Crystal & System & Theory & Remark & W-F separation at the saddle point for the dissociating bond [angstrom] & Magnitude of the TS imaginary frequency with the slab atoms held fixed [cm⁻¹] & Bader charge on the adsorbate in the transition state (net) [e] & ZPE(TS) − ZPE(reactant state) [eV] \\
\hline
the reaction WOF4* → WOF3* + F* on Si-terminated tetragonal WSi2(112) precovered with 14.5 Si per nm² & 1.24 nm² cell & rev-vdW-DF2 & the search may have missed a lower arrangement of the layer & 2.04 & 91 & -0.49 & -0.02 \\